tetragonal ZrFeIr4Zn2 (P4/mmm); r2SCAN meta-GGA; mean interband ε2 from 800 to 2500 nm 23